Calculated properties

According to hybrid DFT (HSE06), a neutral Au vacancy (14-fold site) in Ca4Au3Sb (I4/mmm) (32-atom cell, from the pure elements) (remark: doubtful: it includes the strain energy of another functional's geometry) has an E_form of 0.9 eV.
At the hybrid DFT (HSE06) level, neutral Coᵢ in 4H-SiC (72-atom cell, from the pure elements) (remark: doubtful: it includes the strain energy of another functional's geometry) shows an E_form of 5.0 eV.
At the hybrid DFT (HSE06) level, neutral V_S (site 1 of 2) in Y₆BiAs₂S₃ (P-1) (36-atom cell, from the pure elements) (remark: doubtful: it includes the strain energy of another functional's geometry) shows an E_form of 4.6 eV.
According to DFT (r2SCAN), a neutral Se vacancy in Cd5Se4Te (I-4) (30-atom cell, from the pure elements) has an E_form of 3.1 eV.
According to rev-vdW-DF2, a neutral Pd vacancy in Y7Pd2Se2 (Imm2) (33-atom cell, from the pure elements) (remark: doubtful: it includes the strain energy of another functional's geometry) has an E_form of 2.8 eV.
At the N12 level, neutral In_Nb (site 2 of 4) in Nb₁₅In (Pm-3m) (32-atom cell, In-rich) (remark: doubtful: it includes the strain energy of another functional's geometry) shows an E_form of -0.2 eV.
According to hybrid DFT (HSE06), neutral Ga_Sc (site 1 of 2) in ordered Sc₀.₃₇₅Ga₀.₃₇₅Al₀.₂₅N (P-4) (32-atom cell, from the pure elements) (remark: doubtful: it includes the strain energy of another functional's geometry) has an E_form of 2.2 eV.
According to DFT-LDA, neutral Oᵢ in Si₃C (Cmcm) (32-atom cell, C-rich) (remark: doubtful: it includes the strain energy of another functional's geometry) has an E_form of -3.5 eV.
According to r2SCAN+SOC, neutral Hᵢ in ordered Sr₄As₀.₅P₂.₅ (I-4) (28-atom cell, from the pure elements) (remark: doubtful: it includes the strain energy of another functional's geometry) has an E_form of -0.7 eV.
According to BEEF-vdW, neutral V_Cu (site 1 of 2) in SrNiCu₂ (R3m) (32-atom cell, from the pure elements) (remark: doubtful: it includes the strain energy of another functional's geometry) has an E_form of 1.1 eV.
According to DFT (r2SCAN), a neutral Zr vacancy in ZrTa3C4 (R-3m) (32-atom cell, from the pure elements) has an E_form of 5.8 eV.
According to PET-OMat-S (machine-learned potential), neutral V_Ir in MnIr₃ (Pm-3m) (32-atom cell, Ir-rich) has an E_form of 2.2 eV.
At the DFT-LDA level, a neutral Te vacancy in In2STe2 (Fdd2) (30-atom cell, from the pure elements) shows an E_form of 1.0 eV.
At the r2SCAN+SOC level, neutral Heᵢ in PtAl₈ (I4/mmm) (27-atom cell, Al-rich) (remark: doubtful: it includes the strain energy of another functional's geometry) shows an E_form of 3.9 eV.
At the DFT (PBEsol) level, neutral Ge_Zr in Zr₂TaGe₂ (P4/mbm) (40-atom cell, from the pure elements) shows an E_form of 3.8 eV.
At the r2SCAN+SOC level, neutral Cu_Ga (4-fold site) in La₂Cu₄Ga₃Sn (P-4m2) (30-atom cell, from the pure elements) (remark: doubtful: it includes the strain energy of another functional's geometry) shows an E_form of 0.8 eV.
At the r2SCAN+D3(BJ) level, a neutral Hf vacancy (site 1 of 2) in Hf2ZrVSe8 (P2/m) (24-atom cell, from the pure elements) (remark: doubtful) shows an E_form of 7.0 eV.
At the PET-OMat-S (machine-learned potential) level, neutral Ta_Mg in Mg₃TiTa₃N₈ (R-3m) (30-atom cell, from the pure elements) shows an E_form of -0.5 eV.
At the DFT-LDA level, a neutral N vacancy in rock-salt ZrN (Fm-3m) (32-atom cell, N-rich) (remark: doubtful: it includes the strain energy of another functional's geometry) shows an E_form of 4.2 eV.
According to MS1, neutral V_N (site 5 of 6) in Sc₄InGaN₆ (Pmm2) (24-atom cell, from the pure elements) has an E_form of 3.1 eV.
According to hybrid DFT (HSE06), neutral V_Sn in La₅Sn₃Cl (P6₃/mcm) (36-atom cell, from the pure elements) (remark: doubtful: it includes the strain energy of another functional's geometry) has an E_form of 3.4 eV.
At the PET-OMat-S (machine-learned potential) level, a neutral Hf-on-Ni antisite in Hf2RhNiCu2Al2 (P-4m2) (32-atom cell, from the pure elements) shows an E_form of 3.1 eV.
At the r2SCAN+D3(BJ) level, neutral V_Te (site 3 of 5) in Zr₂Pd₃Te₁₀ (P-1) (30-atom cell, from the pure elements) (remark: doubtful: it includes the strain energy of another functional's geometry) shows an E_form of 0.3 eV.
At the DFT (PBEsol) level, neutral Hᵢ in FeNi₂ (P-62m) (27-atom cell, Fe-rich) shows an E_form of -0.1 eV.